First-principles data

Sc2GaAlN4 (C2/m), (010) surface, 4.6 Å film | DFT (r2SCAN) | E_vac − E_VBM: 3.93 eV
InSbSe3 (Cmc21), nanosheet, 1 layer | HSE06+D3 | E_vac − E_VBM: 5.49 eV
CdCl2 (cadmium(II) chloride), neutral vacant Cl site in a sheet, 36-atom cell | DFT (r2SCAN) (remark: doubtful) | E_vac − E_VBM: 5.64 eV
BaMnAs2O8 (C2/m), (100) face, 8.1 Å film | r²SCAN+rVV10 (remark: not the ground state) | E_vac − E_VBM: 6.99 eV
CdI2 (cadmium(II) iodide), nanosheet | DFT (PBEsol) | E_vac − E_VBM: 6.29 eV
GaAlN2 (Pca21), (100) face, 13.6 Å film | WC | E_vac − E_VBM: 5.70 eV
WTe2 (tungsten telluride), Se dopant on a Te site in a sheet, 12.5% Se | DFT (LDA) (remark: doubtful) | E_vac − E_VBM: 5.08 eV
HgZnTe2 (Pmn21), (100) face, 4.4 Å film | mBEEF | E_vac − E_VBM: 5.54 eV